Computed values

- W3Ag [P2/m], +3% biaxial strain in the (010) plane: r2SCAN meta-GGA average DOS within approximately ±0.2 eV of the Fermi level 0.655 states/eV per atom
- HfTa3C4 [Pm-3m], on the lattice of Ta3NbC4: DFT (PBE) average DOS within approximately ±0.2 eV of the Fermi level 0.272 states/eV per atom